{"compound": "zirconium indium nitride Zr3InN", "space_group": "Pm-3m, No. 221", "system": "-3% uniaxial strain along [001]", "method": "BEEF-vdW", "remark": "doubtful", "energy relative to the unstrained cell [meV/atom]": -0.496}
{"compound": "magnesium cadmium zinc oxide Mg3CdZn3O7", "space_group": "R3m, No. 160", "system": "+2.4% biaxial strain in the (0001) plane", "method": "MACE-MPA-0 (machine-learned potential)", "energy relative to the unstrained cell [meV/atom]": 9.192, "mean in-plane stress, positive in tension [GPa]": 4.597}
{"compound": "cadmium mercury sulfide Cd5Hg3S8", "space_group": "P3m1, No. 156", "system": "-0.8% biaxial strain in the (11-20) plane", "method": "GGA-PBEsol", "energy relative to the unstrained cell [meV/atom]": 0.897, "mean in-plane stress, positive in tension [GPa]": -0.613}
{"compound": "intermetallic Ta3Pd2", "space_group": "I4/mmm, No. 139", "system": "+1.5% biaxial strain in the (100) plane", "method": "GGA-PBEsol", "remark": "doubtful", "energy relative to the unstrained cell [meV/atom]": 3.508}
{"compound": "InBi", "space_group": "P4/nmm", "system": "-1.2% biaxial strain in the (100) plane", "method": "PET-OMat-S (machine-learned potential)", "energy relative to the unstrained cell [meV/atom]": 1.232, "mean in-plane stress, positive in tension [GPa]": -0.428}
{"compound": "ruthenium cobalt nickel silicide RuCo2Ni2Si10", "space_group": "R3m, No. 160", "system": "-3.6% biaxial strain in the (0001) plane", "method": "MACE-MPA-0 (machine-learned potential)", "energy relative to the unstrained cell [meV/atom]": 26.40, "mean in-plane stress, positive in tension [GPa]": -8.452}
{"compound": "As4B3Ga3Sb2", "space_group": "P3m1, No. 156", "system": "-2.4% biaxial strain in the (0001) plane", "method": "PET-MAD-S 1.6 (machine-learned potential)", "energy relative to the unstrained cell [meV/atom]": 12.05, "mean in-plane stress, positive in tension [GPa]": -4.274}
{"compound": "β1-trinickel silicide", "system": "-1% biaxial strain in the (110) plane", "method": "MACE-MPA-0 (machine-learned potential)", "energy relative to the unstrained cell [meV/atom]": 2.730, "mean in-plane stress, positive in tension [GPa]": -4.112}